At the DFT (LDA) level, zirconium titanate (ZrTiO4) in Pmmm, no. 47 shows an orientationally averaged effective hole mass (harmonic average) of 2.200 m₀.
At the DFT-r2SCAN level, ScPb2TaO6 (scandium lead tantalum oxide) in P4/mmm, no. 123 (4 GPa) (remark: doubtful) shows an orientationally averaged effective hole mass (harmonic average) of 0.506 m₀.
According to DFT-r2SCAN, BeZnSe2 (beryllium zinc selenide) in Cm, no. 8 ([010] axis strained uniaxially by -0.8%) has an orientationally averaged effective hole mass (harmonic average) of 0.372 m₀, a strain-induced change in total energy of 0.462 meV/atom and a uniaxial stress (tension positive) of -0.855 GPa.
According to rVV10, GeCl3F3Si in C2/m (at 4 GPa) has an orientationally averaged effective hole mass (harmonic average) of 1.271 m₀.
At the DFT-r2SCAN level, InSbF6 in R-3 (remark: doubtful: two programs disagree under PBEsol) shows an orientationally averaged effective hole mass (harmonic average) of 4.266 m₀.
At the DFT-PBEsol level, ZnN6 (zinc nitride) in C2, no. 5 (biaxially strained by +2.4% in the (010) plane) shows an orientationally averaged effective hole mass (harmonic average) of 1.865 m₀, a strain-induced change in total energy of 0.922 meV/atom and an average in-plane stress (tensile positive) of 0.656 GPa.
At the r²SCAN+rVV10 level, Sn4TeS7 in P3m1 (+1.5% biaxial strain in the (0001) plane) (remark: doubtful) shows an orientationally averaged effective hole mass (harmonic average) of 0.542 m₀.
At the AM05 level, Rb2PtC6N6 in P-31m, no. 162 shows an orientationally averaged effective hole mass (harmonic average) of 5.069 m₀.
At the DFT-r2SCAN level, ScY2GaN4 (scandium yttrium gallium nitride) in Cmmm, no. 65 (using the ScIn2GaN4 cell parameters) shows an orientationally averaged effective hole mass (harmonic average) of 0.430 m₀.
At the mBJ level, SnPbTi2O6 (tin lead titanium oxide) in Amm2, no. 38 (remark: doubtful) shows an orientationally averaged effective hole mass (harmonic average) of 0.613 m₀.
According to DFT-PBEsol, Sr12Si3GeO4 in Pm, no. 6 ([001] axis strained uniaxially by +3%) has an orientationally averaged effective hole mass (harmonic average) of 0.155 m₀, a strain-induced change in total energy of 4.701 meV/atom and a uniaxial stress (tension positive) of 1.969 GPa.
At the r²SCAN+D3(BJ) level, Ga4Se3S in P6_3mc, no. 186 (4.5 GPa) shows an orientationally averaged effective hole mass (harmonic average) of 0.290 m₀.
According to DFT-r2SCAN, SrHfPb2O6 (strontium hafnium lead oxide) in F-43m, no. 216 (remark: doubtful) has an orientationally averaged effective hole mass (harmonic average) of 1.482 m₀.
According to r²SCAN+D3(BJ), C4H10N2O4 in P2_12_12_1, no. 19 (biaxially strained by -0.5% in the (001) plane) has an orientationally averaged effective hole mass (harmonic average) of 4.019 m₀.
At the DFT-r2SCAN level, Cs2NpCl6 (cesium neptunium chloride) in Fm-3m, no. 225 (remark: doubtful) shows an orientationally averaged effective hole mass (harmonic average) of 5.590 m₀.
According to DFT-r2SCAN, lead zirconate (PbZrO3) in Amm2, no. 38 has an orientationally averaged effective hole mass (harmonic average) of 0.612 m₀.